Simulation summary

Pd2Nb (Immm, no. 71) by r²SCAN + SOC (remark: not checked against measurements) -> ballistic conductance per area (across the (111) plane) 1.01 ×10¹⁵ S/m², ballistic conductance per area (mean over all planes) 0.881 ×10¹⁵ S/m²
As on S's site in free-standing monolayer 2H-WS2 by r²SCAN+rVV10 (remark: such values missed their lab check) -> transition level above valence band (0/-1) 0.55 eV, transition level below conduction band (0/-1) 1.43 eV, transition level relative to the vacuum level (0/-1) -5.40 eV
amorphous InGaZnO4, Ga atom (bonded to 4 O; 3.50 Å from the defect) at an O vacancy (charge 0; the missing O was bonded to 3 In and 1 Ga; nearest metals In at 1.5 Å, In at 2.1 Å, Ga at 2.5 Å, In at 2.8 Å and Ga at 3.5 Å) by HSE06 on r²SCAN geometries (remark: such values missed their lab check; a learned potential made the glass) -> quadrupole coupling C_Q of ⁷¹Ga -8.9 MHz
aqueous cleavage of the Si-O bond of Si(OH)F2-OSiH3 (a cluster model of SiO2) by water (helped by acetic acid), 3 additional explicit water molecules, 1 M etchant, associative mechanism by ωB97M-V/C-PCM//B3LYP-D4 (remark: this method missed its lab check; in ωB97M-V/SMD it lies below a neighboring minimum, so is no barrier from that side) -> Gibbs energy of the fourth transition state relative to the separated reactants (Si-O breaks, 25 °C) 39.9 kJ/mol
initially bare Pt(111), after adsorbing 7.5 Cl per nm², reaction HCl(g) → Cl(surface) + 1/2 H2(g), 0.80 nm² cell by rev-vdW-DF2//r²SCAN+rVV10 (remark: r2SCAN+rVV10 missed its lab check; r2SCAN+rVV10's magnetism here may be an artefact) -> mean reaction energy (from zero up to this coverage) -0.42 eV
HF/H3O⁺ pathway for Si–N cleavage of the SiO_xN_y model cluster Si(OSiH3)3-NHSiH3 in water, 3 additional explicit water molecules, 1 M preassociated etchant, associative pathway by ωB97M-V/C-PCM//B3LYP-D4 (remark: this method missed its lab check; the change with temperature is unreliable; ωB97M-V's Si-N barriers are far below those from measured etch rates) -> log10 of the Eyring rate per bond in s⁻¹ (80 °C, 1 mol/L of preassociated etchant) 6.5
GaAs, interstitial Ru atom (Ru(i)) by DD-RSH-CAM -> distance from the Ru atom to its nearest neighbour, Ga (charge +2) 2.57 Å, distance from the Ru atom to its nearest neighbour, Ga (charge +1) 2.54 Å, distance from the Ru atom to its nearest neighbour, Ga (charge 0) 2.53 Å
D022 VAl3, tetragonal D0_22-ordered, space group I4/mmm (No. 139) by DFT-r2SCAN (remark: not checked against measurements) -> ballistic conductance per area (across the (001) plane) 0.0993 ×10¹⁵ S/m², ballistic conductance per area (across the (100) plane) 0.0719 ×10¹⁵ S/m², ballistic conductance per area (across the (110) plane) 0.0688 ×10¹⁵ S/m², ballistic conductance per area (across the (101) plane) 0.0797 ×10¹⁵ S/m², ballistic conductance per area (across the (111) plane) 0.0746 ×10¹⁵ S/m², ballistic conductance per area (mean over all planes) 0.0831 ×10¹⁵ S/m²
a-In–Ga–Zn–O with cation ratio In:Ga:Zn = 3:1:1, O atom (neighbours Ga at 1.94 Å (which has 5 O), Zn at 1.99 Å (4 O), Zn at 2.11 Å (5 O), In at 2.13 Å (4 O); 3.24 Å from the defect) at an O vacancy (charge +1; the missing O was bonded to 3 In; nearest metals In at 1.9 Å, In at 2.1 Å, In at 2.7 Å, Zn at 3.2 Å and In at 3.6 Å) by LAK on r²SCAN geometries (remark: a learned potential made the glass; this form is never the stable one in HSE06) -> net s spin on the atom (in its PAW sphere) 0.003 electrons, net p spin on the atom (in its PAW sphere) 0.071 electrons
β-Si3N4(0001) with NH2 and NH coverages of 6.0 and 6.0 nm⁻², band of the scissor of NH2 bonded to Si (3 modes per cell) at the reacting site before the step N-H* + HfCp(NMe2)3 → N-Hf(C5H5)(NMe2)2* + HNMe2, 1.5 nm² surface cell by DFT-PBEsol (remark: not checked against measurements) -> infrared intensity (per cell, field normal to the surface) 86 km/mol
single Re adatom on a free-standing pristine GaS monolayer by r²SCAN+rVV10 (remark: this method missed its lab check; may not be converged; the highest hop lies on one face, not in the crossing) -> energy relative to bulk Re (at the transition state for passing through) 7.68 eV
Rh_3 adsorbed on NH-for-N substituted TiN(111) (the next N layer fully replaced by NH), lowest in energy among the heaped or upright isomers by r²SCAN+rVV10 (remark: an idealized termination) -> shortest Rh-Rh distance within the cluster 2.31 Å, shortest distance to a surface N atom 2.06 Å, net Bader charge on the cluster 0.13 e, net Hirshfeld spin moment on the cluster 2.8 μB, adhesion energy against the free cluster frozen in this shape (positive if bound) 2.58 eV